ordered GeSe0.5S1.5 [Cm] by PET-OMAD-S (machine-learned potential) (remark: doubtful: it includes the strain energy of another functional's geometry) -> energy of mixing from GeSe2 and GeS2 in the Ibam structure 2.515 meV/atom
ordered GeSe1.5S0.5 [Cm] by PET-OMAD-S (machine-learned potential) (remark: doubtful: it includes the strain energy of another functional's geometry) -> energy of mixing from GeSe2 and GeS2 in the Ibam structure 2.378 meV/atom